When ordered Hf0.5Zr4.5In in Pmmm, #47 is calculated with r2SCAN, the ρ is 7.50 g/cm³, the energy above the lowest-energy combination of other phases is 53 meV/atom, the atomisation energy per atom is 5.35 eV/atom and the density of states at the Fermi level is 1.12 per eV per atom.

Experimentally, Al4SiC4 (hexagonal, P63mc) has a density of 3.03 g/cm³. We ran r2SCAN on Al4SiC4 in Pnma, #62 and found that its ρ is 3.04 g/cm³, its energy above the lowest-energy combination of other phases is 32 meV/atom and its atomisation energy per atom is 5.70 eV/atom.

When CeGaSbO6 in P312 is calculated with r2SCAN, the ρ is 6.31 g/cm³, the energy above the lowest-energy combination of other phases is 46 meV/atom and the atomisation energy per atom is 5.33 eV/atom.

We ran r2SCAN on yttrium rhodium oxide (Y3RhO6) in R-3, #148 and found that its ρ is 5.66 g/cm³, its energy above the lowest-energy combination of other phases is 32 meV/atom and its atomisation energy per atom is 6.61 eV/atom.

We ran r2SCAN+U on Fe3Mn3Li4Sb2O16 in P1, #1 and found that its ρ is 4.86 g/cm³ and its energy above the lowest-energy combination of other phases is 7 meV/atom.

When CoPbSi in F-43m is calculated with r2SCAN, the ρ is 9.32 g/cm³, the energy above the lowest-energy combination of other phases is 684 meV/atom, the atomisation energy per atom is 3.71 eV/atom and the density of states at the Fermi level is 0.48 per eV per atom.

When SbTeS3 in P2_1/m, #11 is calculated with r2SCAN+rVV10, the ρ is 4.29 g/cm³, the energy above the lowest-energy combination of other phases is 157 meV/atom, the atomisation energy per atom is 2.91 eV/atom and the density of states at the Fermi level is 0.35 per eV per atom.

When strontium germanide (Sr5Ge3) in I4/mcm, #140 is calculated with r2SCAN, the ρ is 4.15 g/cm³, the energy above the lowest-energy combination of other phases is 7 meV/atom, the atomisation energy per atom is 3.24 eV/atom and the density of states at the Fermi level is 0.25 per eV per atom.